DFT results

DD-PBE0 on HSE06 geometries predicts that Ni in an interstitial position (Niᵢ) in sapphire (Al₂O₃) (charge -1, spin 1/2, about C1 symmetry, nucleus: Al with 6 O at 1.91 to 2.01 Å and 1 Ni at 2.22 Å, 2.22 Å from the atom with the most spin) (remark: this charge is never the stable one) has a quadrupole coupling eQVzz/h of ²⁷Al of -6.51 MHz and a net spin on the atom (in its Voronoi cell) of 0.050 electrons.